DFT results

Q: What does r²SCAN with HSE06 band edges give for a P_Si center in GeSi2O6 (space group C2/c)?
A: The zero-phonon line for hole capture in charge state -1 is 4.91 eV, the Franck–Condon shift for hole capture at charge -1 is 1.62 eV, the avg. phonon energy (h⁺ capture at q = -1) is 65 meV, the classical hole capture barrier (q = -1) is 1.66 eV, the emission peak energy for radiative hole capture in charge state -1 is 3.29 eV and the PL FWHM (300 K, hole capture, initial charge -1) is 0.83 eV.

Task: estimate the HSE06 result for a P_S center in zinc-blende cadmium sulphide (space group F-43m).
Answer: zero-phonon energy for electron capture at a centre of charge 0 1.25 eV, relaxation energy E_rel (electron capture, initial charge 0) 0.43 eV, mean energy of the phonons coupled to electron capture by a center of charge 0 25 meV, Huang–Rhys factor S (lower bound, electron capture, q = 0) 17.3, classical nonradiative multiphonon (NMP) barrier for electron capture in charge state 0 0.39 eV and Eem (radiative e⁻ capture, initial charge 0) 0.82 eV

Task: estimate the r²SCAN with HSE06 band edges result for a V_P center in BeSiAsP (space group Cc).
Answer: zero-phonon energy for electron capture at a centre of charge +1 0.87 eV, relaxation energy E_rel (electron capture, initial charge +1) 0.24 eV, mean energy of the phonons coupled to electron capture by a center of charge +1 37 meV, Huang–Rhys factor S (lower bound, electron capture, q = +1) 6.6, classical nonradiative multiphonon (NMP) barrier for electron capture in charge state +1 0.41 eV and Eem (radiative e⁻ capture, initial charge +1) 0.63 eV

Q: What does r²SCAN with HSE06 band edges give for interstitial Ca in Ca(SCN)2 (space group C2/c) (remark: further charges may be stable)?
A: The zero-phonon energy for electron capture at a centre of charge +1 is 2.52 eV, the relaxation energy E_rel (electron capture, initial charge +1) is 1.98 eV, the mean energy of the phonons coupled to electron capture by a center of charge +1 is 41 meV, the Huang–Rhys factor S (lower bound, electron capture, q = +1) is 48.0 and the classical nonradiative multiphonon (NMP) barrier for electron capture in charge state +1 is 0.04 eV.

Task: estimate the r²SCAN with HSE06 band edges result for a Si_i center in chalcopyrite-type BeSiP2 (remark: further charges may be stable).
Answer: zero-phonon line for hole capture in charge state 0 1.03 eV and Franck–Condon shift for hole capture at charge 0 0.66 eV

Q: What does r²SCAN with HSE06 band edges give for a F_O center in beta-tin tetraborate (2a (0, 0.77, 0.34))?
A: The zero-phonon line for hole capture in charge state 0 is 4.15 eV, the Franck–Condon shift for hole capture at charge 0 is 1.24 eV, the avg. phonon energy (h⁺ capture at q = 0) is 70 meV, the classical hole capture barrier (q = 0) is 1.72 eV, the emission peak energy for radiative hole capture in charge state 0 is 2.91 eV and the PL FWHM (300 K, hole capture, initial charge 0) is 0.74 eV.

Task: estimate the r²SCAN with HSE06 band edges result for Eu on Mg's site in MgAl2S4 (space group Pnma).
Answer: zero-phonon energy for electron capture at a centre of charge +1 2.48 eV, relaxation energy E_rel (electron capture, initial charge +1) 0.25 eV, mean energy of the phonons coupled to electron capture by a center of charge +1 47 meV, Huang–Rhys factor S (lower bound, electron capture, q = +1) 5.5, classical nonradiative multiphonon (NMP) barrier for electron capture in charge state +1 4.87 eV and Eem (radiative e⁻ capture, initial charge +1) 2.23 eV

Q: What does r²SCAN with HSE06 band edges give for a N_O center in Mg2(SeO3)F2 (space group Pnma) (Wyck. 4c, x/a = 0.16, y/b = 0.25, z/c = 0.1)?
A: The zero-phonon energy for electron capture at a centre of charge 0 is 3.81 eV, the relaxation energy E_rel (electron capture, initial charge 0) is 1.00 eV, the mean energy of the phonons coupled to electron capture by a center of charge 0 is 68 meV, the Huang–Rhys factor S (lower bound, electron capture, q = 0) is 14.6, the classical nonradiative multiphonon (NMP) barrier for electron capture in charge state 0 is 1.98 eV and the Eem (radiative e⁻ capture, initial charge 0) is 2.81 eV.